Computed values

Formula & Space group & Theory & Result \\
\hline
NaGeO2(OH) & P21 & HSE06 & calculated direct band gap 5.00 eV \\
TiZnCu₂Se₄ & #82 & r2SCAN+rVV10 & V/N 21.7 Å^3/atom \\
Na₂Ca₂C₃O₉ & #38 & r²SCAN & heat of formation -2.24 eV atom⁻¹ \\
RbMn4AsSe3 & Amm2 & r2SCAN+rVV10 & maximum atomic magnetic moment μ_max 4.00 Bohr magnetons; net magnetization 0.00 T; ferromagnetic stabilization energy relative to the lowest competing magnetic order -447 meV per magnetic atom \\